Computed values

Q: What does r²SCAN+SOC give for an In dopant on a Sn site (In_Sn) (6-fold site) in YV6Sn6 [P6/mmm] (16.7% In-doped)?
A: The density of states within about 0.4 eV of the Fermi level is 0.634 states/eV per atom.

Task: estimate the HISS result for TaMoS3Se [P-3m1].
Answer: density of states within about 0.4 eV of the Fermi level 0.261 states/eV per atom

Q: What does HISS give for a neutral Rh-site vacancy (V_Rh) in Ir2RhAl3 [P4/mmm] (24-atom supercell)?
A: The density of states within about 0.4 eV of the Fermi level is 0.167 states/eV per atom.

Q: What does PBEsol give for Mn2Fe9Co [P-6m2] (remark: not the ground state)?
A: The density of states within about 0.4 eV of the Fermi level is 1.292 states/eV per atom, the spin polarisation near the Fermi level is 3.66 %, the shear modulus (Hill average) is 185.3 GPa, the Young's modulus (Hill average) is 458.4 GPa, the elastic constant C11 is 545.5 GPa and the elastic constant C12 is 184.6 GPa.

Q: What does v2-sregTM give for La2Ni3AlGe4 [C222]?
A: The density of states within about 0.4 eV of the Fermi level is 0.428 states/eV per atom.

Q: What does PBEsol give for a W dopant on a Ti site (W_Ti) (site 2 of 2) in Ti4SnC2P [P-6m2] (1/16 substitution)?
A: The density of states within about 0.4 eV of the Fermi level is 0.379 states/eV per atom.

Q: What does AM05 give for a neutral Fe-site vacancy (V_Fe) in Ba3Fe2InO9 [P-3m1] (30-atom supercell)?
A: The density of states within about 0.4 eV of the Fermi level is 0.552 states/eV per atom and the largest spin moment on one atom is 2.414 μB.

Q: What does r²SCAN+rVV10 give for a Sn dopant on an In site (Sn_In) in TiVInC [P-3m1] (1/8 substitution)?
A: The density of states within about 0.4 eV of the Fermi level is 0.521 states/eV per atom.

Q: What does r²SCAN-L give for a Sb dopant on a Pt site (Sb_Pt) in 1T-platinum(IV) selenide (1/9 substitution)?
A: The density of states within about 0.4 eV of the Fermi level is 0.272 states/eV per atom.

Task: estimate the r2SCAN result for Ge substituting for Al in hcp Al [P63/mmc] (2.08% Ge).
Answer: density of states within about 0.4 eV of the Fermi level 0.403 states/eV per atom

Task: estimate the LDA result for Ca2Al3Si4 [P21].
Answer: density of states within about 0.4 eV of the Fermi level 0.367 states/eV per atom

Q: What does r²SCAN-L give for Nb3Mo3Al2C4 [P3m1]?
A: The density of states within about 0.4 eV of the Fermi level is 0.557 states/eV per atom.

Task: estimate the HSEsol result for a neutral Y-site vacancy (V_Y) in Y4Si3 [I-43d] (28-atom supercell).
Answer: density of states within about 0.4 eV of the Fermi level 0.379 states/eV per atom

Task: estimate the r²SCAN+SOC result for a Mg dopant on a Nb site (Mg_Nb) in niobium hemicarbide (Nb2C) [P-3m1] (1/18 substitution).
Answer: density of states within about 0.4 eV of the Fermi level 0.427 states/eV per atom

Q: What does r2SCAN give for a neutral Pd vacancy in CoPd2Ni2 [I4/mmm] (25-atom cell)?
A: The density of states within about 0.4 eV of the Fermi level is 1.005 states/eV per atom, the spin polarisation near the Fermi level is -71.08 %, the net spin moment of the cell is 21.03 μB and the largest spin moment on one atom is 2.193 μB.

Q: What does r2SCAN give for Ba2Ag [Pnma]?
A: The density of states within about 0.4 eV of the Fermi level is 1.145 states/eV per atom.

Q: What does HSEsol give for a neutral Cu antisite on the Rh site (Cu_Rh) in YRh3Cu2 [P6/mmm] (36-atom supercell)?
A: The density of states within about 0.4 eV of the Fermi level is 0.619 states/eV per atom.

Task: estimate the MS-B86bl result for a neutral La antisite on the In site (La_In) (site 1 of 2) in CaLaNi4In2 [Pmm2] (32-atom supercell).
Answer: density of states within about 0.4 eV of the Fermi level 0.722 states/eV per atom

Task: estimate the BEEF-vdW result for MoNiAl10 [R-3].
Answer: density of states within about 0.4 eV of the Fermi level 0.496 states/eV per atom

Task: estimate the HISS result for a Cu dopant on a Rh site (Cu_Rh) in L12 NbRh3 (8.33% Cu-doped).
Answer: density of states within about 0.4 eV of the Fermi level 0.425 states/eV per atom

Q: What does BEEF-vdW give for a Pb dopant on an Ir site (Pb_Ir) in A15 Mo3Ir (1/8 substitution)?
A: The density of states within about 0.4 eV of the Fermi level is 1.078 states/eV per atom.

Q: What does HSE06 give for a neutral Al-site vacancy (V_Al) (site 5 of 6) in Ru4IrNiAl6 [P4mm] (48-atom supercell)?
A: The density of states within about 0.4 eV of the Fermi level is 0.434 states/eV per atom.

Q: What does HSE06 give for a neutral Ni-site vacancy (V_Ni) (next to 9 Ni and 1 P) in LaNi8P2 [C2/m] (33-atom supercell)?
A: The density of states within about 0.4 eV of the Fermi level is 0.426 states/eV per atom.

Q: What does PBEsol give for YW4Cu3O12 [Im-3]?
A: The density of states within about 0.4 eV of the Fermi level is 0.474 states/eV per atom.

Task: estimate the LDA result for Pt7Pd [Fm-3m].
Answer: density of states within about 0.4 eV of the Fermi level 1.564 states/eV per atom

Task: estimate the HSE12s result for Ti5TaC5 [P-1].
Answer: density of states within about 0.4 eV of the Fermi level 0.282 states/eV per atom

Task: estimate the HSE06 result for a neutral Sc-site vacancy (V_Sc) in Sc2Ir5B2Si [P4/mbm] (40-atom supercell).
Answer: density of states within about 0.4 eV of the Fermi level 0.198 states/eV per atom

Q: What does HSE06 give for O substituting for N (site 1 of 3) in Hf2Zr4CN5 [Pmmm] (1 in 20)?
A: The density of states within about 0.4 eV of the Fermi level is 0.271 states/eV per atom.

Task: estimate the HISS result for MoCo8 [I4/mmm] (remark: doubtful: the cells may be in different spin or electronic states, so their differences needn't come from the stated change).
Answer: density of states within about 0.4 eV of the Fermi level 0.335 states/eV per atom, spin polarisation near the Fermi level 37.46 % and largest spin moment on one atom 2.163 μB

Task: estimate the HISS result for TaNb2Ge6 [C222].
Answer: density of states within about 0.4 eV of the Fermi level 0.264 states/eV per atom

Q: What does r2SCAN give for a Cu dopant on a Pt site (Cu_Pt) in NbPtSi [Pnma] (1/8 substitution)?
A: The density of states within about 0.4 eV of the Fermi level is 0.481 states/eV per atom.

Task: estimate the PBEsol result for a neutral N-site vacancy (V_N) (next to 4 W) in Ta2W3MoN6 [P3m1] (48-atom supercell).
Answer: density of states within about 0.4 eV of the Fermi level 0.582 states/eV per atom